Simulation summary

Crystal  Space group  Method  V/N [A^3/atom]
Zr2TaFe  P4mm  r2SCAN  18.6
RbCrSn2Cl8  P-1  r2SCAN+U+rVV10  27.7